DFT results

Compound & Space group & Case & Theory & Remark & Result \\
\hline
PbSi$_{2}$CGe$_{2}$ & Cm, #8 & - & PET-OMat-S (machine-learned potential) & - & Hill-averaged shear modulus G$_{H}$ 32.01 GPa; E$_{VRH}$ 83.13 GPa; highest Γ-point phonon frequency of the simulation cell 706.0 cm-1; Voigt-Reuss-Hill Poisson ratio ν$_{VRH}$ 0.298; longitudinal wave speed c$_{L}$ in a polycrystal 4.439 km s⁻¹; polycrystalline shear wave velocity 2.380 km s⁻¹ \\
TlAg3Se2 & C2/m & - & MACE-MPA-0 (machine-learned potential) & - & Debye temperature from elastic wave velocities 122.8 K \\
LiAl & R$\bar{3}$m, #166 & at a (111) biaxial strain of +2% & r2SCAN meta-GGA & - & DOS within ~0.4 eV of E$_{F}$ 0.136 states/eV per atom \\
Hf$_{2}$Zr$_{2}$P$_{4}$I$_{3}$Cl & - & 2D sheet & r2SCAN meta-GGA & doubtful & CBM depth below vacuum 4.32 eV \\
TiHfNbC$_{3}$ & P3m1, #156 & N substitutional on C (next to 3 Hf and 3 Nb), with 16.7% nitrogen & DFT (PBEsol) & - & DOS within ~0.4 eV of E$_{F}$ 0.272 states/eV per atom \\
Ba$_{3}$SrF$_{4}$I$_{4}$ & I4mm, #107 & - & DFT (PBE) & - & theoretical density 4.758 g/cc; average nearest-neighbor distance ⟨d$_{NN}$⟩ 2.912 angstrom; cell parameter a 6.374 angstrom; unit-cell parameter c 18.61 angstrom; average distance from Ba to its 4 nearest neighbors 2.711 angstrom; average distance from Sr to its 4 nearest neighbors 2.518 angstrom \\
WNb$_{2}$VO$_{8}$ & Pmmm, #47 & - & DFT (PBE) & - & magnetic moment per atom 0.19 Bohr magnetons per atom \\
MgZnO$_{2}$ & R$\bar{3}$m, #166 & neutral Mg vacancy, 64-site supercell & DFT (PBEsol) & doubtful: the moment doesn't fit the electron count, so bands are partly filled on this k-mesh & total magnetic moment per cell 1.471 μ_B; maximum site-projected spin moment 0.110 μ_B \\